Calculated properties

Formula & Symmetry & System & Method & Result \\
\hline
GeSb2SeTe3 & - & sheet, +0.5% uniaxial strain along a shortest lattice vector & GGA-PBEsol & strain-induced change in total energy 0.085 meV per atom; in-plane uniaxial stress (+ tensile, − compressive) 0.433 N/m \\
MgGeO3 & C2/m & +2% biaxial strain in the (001) plane, other dimensions held & rigid-ion Morse (force field) & strain-induced change in total energy 8.129 meV per atom; average in-plane stress (tensile positive) 5.606 GPa \\
wurtzite CdS & P63mc & -1.2% biaxial strain in the (0001) plane & Stillinger-Weber (force field) & strain-induced change in total energy 3.152 meV per atom; average in-plane stress (tensile positive) -1.724 GPa \\
BaSnO$_{2}$ & P4mm, #99 & biaxial ε$_{∥}$ = -1.5%, (001) plane & PBE+D3 & strain-induced change in total energy 1.889 meV per atom; average in-plane stress (tensile positive) -1.071 GPa \\
CdHgSSe & R3m, #160 & [0001] axis strained uniaxially by +2.4% & LDA & strain-induced change in total energy 3.126 meV per atom; uniaxial stress (+ tensile, − compressive) 1.627 GPa \\
InAl$_{4}$As$_{4}$Sb & Imm2, #44 & [100] axis strained uniaxially by +2.4% & MACE-MPA-0 (machine-learned potential) & strain-induced change in total energy 3.447 meV per atom; uniaxial stress (+ tensile, − compressive) 1.779 GPa \\
HfPtSi & Pnma & +3.6% biaxial strain in the (001) plane, other dimensions held & PET-MAD-S 1.6 (machine-learned potential) & strain-induced change in total energy 47.15 meV per atom; average in-plane stress (tensile positive) 12.25 GPa \\
10H-ZnS & P6$_{3}$mc, #186 & uniaxial strain ∥ [11$\bar{2}$0]: +3%, transverse dimensions constant & Stillinger-Weber (force field) & strain-induced change in total energy 5.705 meV per atom; uniaxial stress (+ tensile, − compressive) 3.172 GPa \\
wurtzite InP & P63mc & +2% uniaxial strain along [0001] & r2SCAN+D4 & strain-induced change in total energy 3.815 meV per atom; uniaxial stress (+ tensile, − compressive) 2.399 GPa \\
ordered TiSi$_{0.5}$Ge$_{1.5}$ & C222, #21 & (001)-plane biaxial strain: +2%, cell clamped out of plane & GGA-PBEsol & strain-induced change in total energy 10.28 meV per atom; average in-plane stress (tensile positive) 5.248 GPa \\
MgZn$_{2}$O$_{3}$ & P3m1, #156 & biaxial ε$_{∥}$ = -1.2%, (0001) plane & PET-MAD-S 1.6 (machine-learned potential) & strain-induced change in total energy 2.387 meV per atom; average in-plane stress (tensile positive) -2.726 GPa \\
Ta$_{3}$CN$_{2}$ & Amm2, #38 & (010)-plane biaxial strain: +1.5%, cell clamped out of plane & GGA-PBE & strain-induced change in total energy 11.18 meV per atom; average in-plane stress (tensile positive) 9.882 GPa \\